With r²SCAN+rVV10, we obtain for the SnS-type PbSnSSe monolayer with an upper Sn–Se sublayer and a lower Pb–S sublayer (uniform polarization reversal at fixed lattice, at the transition state) (remark: not checked against measurements) a Pb-Se distance for Pb with 5 neighbors of 2.75 Å, a shortest Pb-S bond distance (Pb coordination number 5) of 2.93 Å, a largest Pb–S interatomic distance for Pb with 5 neighbours of 3.11 Å, a Sn-S distance for Sn with 5 neighbors of 2.57 Å, a shortest Sn-Se bond distance (Sn coordination number 5) of 2.92 Å and a largest Sn–Se interatomic distance for Sn with 5 neighbours of 3.10 Å.

With r²SCAN with half a core hole, we obtain for an O atom (neighbours Ga at 1.86 Å (which has 4 O), In at 2.24 Å (5 O), In at 2.26 Å (7 O), In at 2.32 Å (5 O)) in amorphous In-Ga-Zn oxide (In:Ga:Zn = 3:2:1) (defect-free, quenched sample 6, 1 eV broadening, energy scale calibrated to ZnO's measured peak) (remark: not checked against measurements; a learned potential made the glass) an O K-edge XANES peak height (absolute cross section, peak 1 of 3) of 1.11 Mb, an O K-edge XANES peak height (absolute cross section, 2nd of 3 peaks) of 0.74 Mb and an O K-edge XAS peak height (absolute cross section, 3rd of 3 peaks) of 0.97 Mb.